First-principles data

1. Pca21 La:HfO2 (12.5% La on the cation sublattice, 3.12% compensating V_O on the O sublattice, dopants filling adjacent (001) cation planes in sequence), stress-free, Hf28La4O62 cell: r2SCAN+rVV10 (remark: the polar phase is strongly distorted) effective coordination of La atoms 7.4, average bond length of La 2.447 Å, effective coordination of Hf atoms 6.5, average bond length of Hf 2.127 Å, effective coordination of O atoms 3.2, average bond length of O 2.139 Å